formula & system & theory & remark & gallium-71 quadrupolar coupling C_Q [MHz] & electric-field-gradient (EFG) asymmetry η \\
\hline
amorphous InGaZnO4 of low density (5.24 g/cm³) & Ga atom (bonded to 4 O; 3.97 Å from the defect) at an O vacancy holding two H (charge +2; as one H on metal and a hydroxyl; the missing O was bonded to 2 In and 2 Zn; nearest metals In at 2.0 Å, In at 2.2 Å, Zn at 2.2 Å, Zn at 2.3 Å and Ga at 3.4 Å) & r2SCAN meta-GGA & such values missed their lab check; a learned potential made the glass & 20.5 & 0.60 \\